| Formula | Symmetry | System | Theory | Remark | Result |
|---|---|---|---|---|---|
| clean Mo(110) surface | - | C atom (bonded to 3 H and Pt, and to Mo of the surface) of intact adsorbed Pt(MeCp)Me3, surface coverage 0.89 nm⁻² | r2SCAN+rVV10 | partly dissociated, with a bond stretched by over 18% | minimum C–H bond length 1.09 angstrom; longest C-H bond distance 1.15 angstrom; length of the C–Pt bond 2.10 angstrom; d(C–Mo_surf) 2.46 angstrom; vertical position with respect to the top non-H surface atom prior to adsorption 2.6 angstrom |
| amorphous Si3N4 surface with 4.3 NH2 nm⁻² and 4.3 NH nm⁻² | - | reaction N-H* + HfCp2Cl2 → N-Hf(C5H5)Cl2* + CpH (HfCp2Cl2 = dichlorobis(cyclopentadienyl)hafnium), lateral cell area 1.16 nm², under 10 Pa of gas | transition-state theory on HSE06-D3(BJ)//r2SCAN+rVV10 | r2SCAN+rVV10 missed its lab check on sticking probabilities; a higher saddle may lie on the way; its edge-sharing tetrahedra may be unusually reactive; one patch of a glass that a learned potential made; the adsorbed and transition states count from slightly different forms of the surface; the slab has a lower form; with estimated vibrations | log10 of the rate constant from the adsorbed state in s⁻¹ at 250 °C -4.5 |
| amorphous In-Ga-Zn oxide (In:Ga:Zn = 1:3:6) | - | Ga atom (bonded to 4 O; 3.28 Å from the defect) at an O vacancy holding one H (charge -1; as H on metal; the missing O was bonded to 1 Ga and 2 Zn; nearest metals Ga at 1.5 Å, Zn at 1.7 Å, Zn at 1.8 Å, Zn at 2.7 Å and Ga at 3.3 Å) | HSE06 on r2SCAN geometries | such values missed their lab check; a learned potential made the glass; metals trap two of the electrons, and in HSE06 such forms are almost never as stable as charge +1 | gallium-71 quadrupolar coupling C_Q 27.4 MHz |
| an isolated pair of neutral P and Zn atoms | - | lowest electronic state found, classical scattering by the repulsive part of the potential, by centre-of-mass energy | scalar-relativistic LDA | not checked against measurements | transport cross section at 100 eV 2.99 Å²; transport cross section at 300 eV 1.78 Å²; transport cross section at 1000 eV 0.927 Å²; transport cross section at 3000 eV 0.434 Å² |
| clean Ru(0001) surface | - | surface Ru atom (bonded to 9 Ru, and to N of the adsorbate; 0.1 Å above the adsorbate-free surface's top heavy atom; one of 4 alike) beside reacted Sn(NMe2)4 (split into C6H18N3Sn (on Ru) and C2H6N (on Ru)), surface coverage 0.99 nm⁻² | r2SCAN+rVV10 | other products may be lower | length of the shortest ruthenium–ruthenium bond 2.60 angstrom; largest bond length d(Ru–Ru) 2.87 angstrom; ruthenium–nitrogen bond distance to the adsorbate 2.24 angstrom |
| the gas-phase dissociation Ge(O)H2⁻ → GeH2⁻ + O | - | - | ωB97M-V//ωB97X-D3(BJ) | not checked against measurements | ΔE of dissociation at 0 K 4.47 eV |
| nickel-doped ZrO2 in the polar Pca2_1 phase, Ni on 9.38% of cation sites with compensating V_O on 4.69% of O sites | - | zero external stress, random alloy modelled by one Zr29Ni3O61 SQS | DFT (PBEsol) | not checked against measurements | mean high-frequency relative permittivity 5.58 |
| bare CoSi2(111), ending in a Si-Co-Si trilayer | - | O atom (bonded to C, and to Si of the surface) of intact adsorbed Mo(CO)6, coverage 0.91 per nm² | r2SCAN+rVV10 | at best metastable, as a reacted form is lower | length of the O–C bond 1.28 angstrom; d(O–Si_surf) 1.80 angstrom; vertical position with respect to the top non-H surface atom prior to adsorption 1.7 angstrom |
| clean NiSi(010) surface (indexed in Pnma with b as the shortest axis) | - | C atom (bonded to 3 H and Pt; C-Pt 2.05 Å; one of 2 alike) of intact adsorbed Pt(MeCp)Me3, surface coverage 0.89 nm⁻² | r2SCAN ΔSCF on r2SCAN+rVV10 geometries | its lab check passed, but had no case like this; the thin slab distorts; the surface is metastable, as it has a lower form; partly dissociated, with a bond stretched by over 18%; at best metastable, as a reacted form is lower | C 1s core-electron binding energy (CEBE) from E_F on a scale anchored to one measured line 283.95 eV |
| gas-phase dissociative electron attachment e⁻ + Hdmap → CH2NMe2 + CH3CHOH⁻ | - | parent molecule: 1-dimethylamino-2-propanol | B2GP-PLYP-D3(BJ)//ωB97X-D3(BJ) | not checked against measurements | 0 K thermochemical threshold energy 3.64 eV |
| C | Fd-3m | Ge on C's site next to a vacancy of C, net spin 1 μB at charge +1 and 2 μB at charge 0 | HISS | such values missed their lab check | vertical emission energy for recombination of a conduction band electron with the defect in charge state +1 5.56 eV; vertical excitation energy from the defect level to the CBM, initial charge state 0 5.71 eV; vertical luminescence energy for valence-band hole capture, initial defect charge 0 0.31 eV; vertical photoionization energy for hole emission from charge state +1 0.46 eV |
| Ag_2 cluster on 1L-WS2 | - | most stable of the structures adsorbed flat | r2SCAN+rVV10 | - | r_min(Ag-Ag) within the cluster 2.58 angstrom; nearest-neighbor distance to a surface S atom 2.70 angstrom; cluster charge by Bader (QTAIM) partitioning 0.23 e; total Hirshfeld spin moment of the cluster 0.0 μ_B; adhesion energy relative to the free cluster frozen in its supported geometry (positive = bound) 0.82 eV |
| bare Ru(0001) versus β-Si3N4(0001) with 6.0 OH and 6.0 NH per nm² | - | initial uptake of tricarbonyl(trimethylenemethane)ruthenium after the inhibitor butanal (100 Pa; a full layer wherever it stays), precursor at 10 Pa | transition-state theory on rev-vdW-DF2//r2SCAN+rVV10 (no better than guessing on published processes) | this method missed its lab check on sticking probabilities; first steps on ideal surfaces, not a film's selectivity; the limits are for a further step that takes 1 s or no time; the slab has a lower form; this approach missed its lab check on selectivity; uptake on Ru(0001) may be too high; uptake on hydroxylated Si3N4 may be too low | lower limit of log10(uptake rate on Ru(0001) / uptake rate on hydroxylated Si3N4) at 250 °C 1.7; lower limit of log10(uptake rate on Ru(0001) / uptake rate on hydroxylated Si3N4) at 350 °C 1.3; upper limit of log10 of the uptake rate on Ru(0001) over that on hydroxylated Si3N4 at 250 °C 4.1; upper limit of log10 of the uptake rate on Ru(0001) over that on hydroxylated Si3N4 at 350 °C 4.4 |
| bare non-crystalline InGaZnO4 | - | N atom (bonded to 2 C and Ta, and to Zn of the surface) of intact adsorbed Ta(NMe2)5, surface coverage 0.86 nm⁻² | HSE06 ΔSCF on r2SCAN+rVV10 geometries | not checked against measurements; one small patch, and a learned potential made the glass; partly dissociated, with a bond stretched by over 18%; at best metastable, as a reacted form is lower; a bond of the surface opens | core-level N 1s binding-energy shift (relative to N bonded to 2 C and Ta in gaseous Ta(NMe2)5, 1.44, 1.45 and 2.03 Å from its heavy neighbours) 0.98 eV |
| HfZrO4 | Pc | F on O's site next to interstitial H, polar orthorhombic phase, Hf and Zr in alternate (001) planes, charge -1, spin 1/2, on the O site with 1 Hf and 2 Zr at a mean 2.11 Å, about C1 symmetry, nucleus: Zr with 6 O at 2.12 to 2.48 Å, 1 F at 2.15 Å and 1 H at 2.16 Å, with the most spin | HSE06 hybrid DFT | hardly checked against measurements for such a metal; this charge is never the stable one; much of the isotropic part may be the PAW potential's error; the isotropic part is numerically unsure by about 3 MHz; the orbital term is left out, and may be large; the isotropic part lacks core polarization | A(⁹¹Zr) principal value (smallest in magnitude) 1.12 MHz; A(⁹¹Zr) principal value (middle in magnitude) 25.2 MHz; A(⁹¹Zr) principal value (largest in magnitude) 48.0 MHz |
| near-interfacial V_O in an amorphous HfO2/In2O3 bilayer, both layers amorphous | - | 5.4 angstroms inside the HfO2 (amorphous) from interface 1 | HSE06 hybrid DFT | one site in one model; one charge is only metastable; a nearby site is lower; a lower state of another sort isn't counted; a lower structure may be missing; this method missed its lab check | trap energy E_T − E_V for the +2/+1 transition, with respect to the a-In2O3 valence band 3.68 eV; trap energy E_T − E_V for the +2/0 transition, with respect to the a-In2O3 valence band 3.33 eV |
| zinc-blende BN | - | point defect Mo_i | HSE06 hybrid DFT | a lower state may be missing; not converged with the cell's size; less sure for a partly filled d or f shell; a charge may not be stable; the host's gap may be too narrow; this method missed its lab check | E(2+/+) - E_VBM 1.70 eV; E_CBM - E(2+/+) 4.09 eV |
| Br-covered Al(111) (0.9 Br atoms per nm² on the terrace) | - | etch step *Al + *Br → AlBr(g) (the Al is an adatom, and takes Br from the terrace), 1.10 nm² surface cell | rev-vdW-DF2//r2SCAN+rVV10 | not checked against measurements; the saddle may be that of another motion | activation energy referenced to the starting configuration of the path 0.01 eV; reverse activation barrier relative to the adsorbed products 0.15 eV; overall energy barrier, desorption included (largest energy rise from any state to any later state) 1.24 eV |
| hydroxylated (0001) surface of α-quartz SiO2 (geminal silanols, 9.7 OH/nm²) | - | ordered monolayer of the silanetriol C12H25F3O3Si (O-H* + R-Si(OH)3 → O-Si(OH)2R* + H2O, R = 12,12,12-trifluorododecyl), 4.87 × 10¹⁴ molecules/cm², 1 per cell | rev-vdW-DF2 | the silanes aren't cross-linked; includes a rearrangement of the surface | N_gauche in the tails 0 per cell; mean molecule–substrate bond count 1 per molecule; length of the bond between the molecule's silicon atom and the surface oxygen atom 1.64 angstrom |
| the gas-phase dissociation MoCl2Br2 → MoCl2Br + Br | - | - | B2GP-PLYP-D3(BJ)//ωB97X-D3(BJ) | not checked against measurements | bond cleavage energy at 0 K 3.00 eV |
| 3C-SiC | - | O_C–v_Si center, 3C polytype, charge state -1, S = 1/2, approximately Cs symmetry | DD-PBE0 on HSE06 geometries | - | spin population summed over all C atoms 0.95 electrons; spin population summed over all O atoms 0.00 electrons; spin population summed over all Si atoms 0.05 electrons |
| bare amorphous Al2O3 | - | reaction Hf(NMe2)4 → Hf(NMe2)3* + NMe2* (Hf(NMe2)4 = tetrakis(dimethylamido)hafnium) at a full inhibitor layer of (dimethylamino)trimethylsilane (bound by SiMe3(NMe2) → SiC4H12N* + CH3*; 0.9 per nm²), 1.11 nm² cell | ωB97M-V//r2SCAN+rVV10 | not checked against measurements; an unconfirmed saddle; one patch of a glass that a learned potential made | transition-state energy referenced to the reactants at infinite separation -0.02 eV; barrier height measured from the adsorbed state 1.22 eV |
| single Mo adatom on bare rutile TiO2(110) | - | unreacted on the surface | DFT (PBEsol) | the same calculation in r2SCAN+rVV10 missed its lab check; depends on the slab's thickness | adatom binding energy E_b, free-atom reference (positive = bound) 3.17 eV |
| elementary step CHCHC* → CCHC* + H* on the Si-terminated (210) surface of TiSi (cell with b < c < a) | - | - | r2SCAN+rVV10//rev-vdW-DF2 | not checked against measurements | ΔE of reaction with adsorbates at infinite separation 0.54 eV |
| O⁻ production by DEA to gas-phase NbO2(OH) with NbO(OH) as the neutral fragment | - | - | CCSD(T)//ωB97X-D3(BJ) | not checked against measurements; some of this molecule's thresholds have a large triples correction | 0 K thermochemical threshold energy 5.50 eV |
| otherwise clean Ge(001)-2×1 at ε∥ = −1.5% | - | reaction H* + H* → H2(g) (recombinative desorption) at neighbouring atoms of two dimers in one row (Ge-H and Ge-H), 2.48 nm² surface cell | transition-state theory on r2SCAN+rVV10 | this method missed its lab check on barriers | log10 of the rate coefficient for crossing the barrier, in s⁻¹, at 300 °C 1.0; log10 of the rate coefficient for crossing the barrier, in s⁻¹, at 400 °C 2.9; log10 of the rate coefficient for crossing the barrier, in s⁻¹, at 500 °C 4.2 |
| M-phase (P21/c) HfO2 (111) film with 8 layers of metal ions and vacuum on both sides | - | clean slab | r2SCAN+rVV10 | not checked against measurements | average bond length in cation layer 1 from the surface (averaged over both surfaces) 2.100 angstrom; average bond length in cation layer 2 from the surface (averaged over both surfaces) 2.122 angstrom; average bond length in cation layer 3 from the surface (averaged over both surfaces) 2.124 angstrom; average bond length in cation layer 4 from the surface (averaged over both surfaces) 2.125 angstrom |
| gas-phase dissociative electron attachment e⁻ + TiCpMe2 → TiMe2⁻ + Cp | - | - | PBE0-D3(BJ)//ωB97X-D3(BJ) | not checked against measurements | 0 K thermochemical threshold energy 3.58 eV |
| the gas-phase reaction RuCp2 + H2 → RuCpH + CpH | - | - | transition-state theory on r2SCAN-D4//PBE0-D3(BJ) | not checked against measurements; the saddle lies below the separated products; oxidative addition wasn't searched | log10 of the pseudo-first-order rate coefficient (s⁻¹) at 200 °C under 100 Pa of the co-reactant -27.6; log10 of the pseudo-first-order rate coefficient (s⁻¹) at 300 °C under 100 Pa of the co-reactant -20.8; log10 of the pseudo-first-order rate coefficient (s⁻¹) at 400 °C under 100 Pa of the co-reactant -16.1 |
| Si–O bond cleavage in Si(OH)2F-OSiH3 (SiO2 cluster model) by HF with HCl in aqueous solution | - | with 3 extra water molecules treated explicitly, 1 mol L⁻¹ preassembled etchant, via an associative pathway | DLPNO-CCSD(T)/CBS//B3LYP-D4 plus ωB97M-V/SMD solvation | this method missed its lab check | free energy of the pre-reaction complex with respect to the isolated reactants at 25 °C 15.4 kJ mol⁻¹; relative Gibbs energy of TS1 (Si-F bond forming and H transfer, 25 °C, separated reactants taken as zero) 49.4 kJ mol⁻¹; G(first intermediate, adduct) − G(separated reactants) at 25 °C 25.3 kJ mol⁻¹; relative free energy of the second transition structure (H transfer) at 25 °C, with the sum of the isolated reactants set to zero 34.6 kJ mol⁻¹; Gibbs free energy change from the separated reactants to the second intermediate, an adduct, at 25 °C 33.3 kJ mol⁻¹; ΔG of the product complex vs. separated reactants (25 °C) 1.0 kJ mol⁻¹ |
| Σ19 (331)[1-10] symmetric tilt grain boundary in CsCl-type RhAl | - | - | DFT (PBEsol) | not checked against measurements | grain-boundary energy, γ_GB 1.669 J m⁻² |
| SiC (polytype 4H, P63mc) with 7.6×10²⁰ cm⁻³ of N impurities at 1.56% occupancy of the C sublattice | - | dopants: neutral and periodic, site: quasi-cubic, neighbors: 4 Si, lattice: undoped r2SCAN, site symmetry: 3m, SOC: off | LAK on r2SCAN geometries | the same calculation in HSE06 missed its lab check; another form is close in energy, and other methods may prefer it | m*_opt ∥ c (undoped host, rigid bands, same n) 0.566 mₑ; m_opt,⊥c (undoped host, RBA, matched electron concentration) 0.388 mₑ |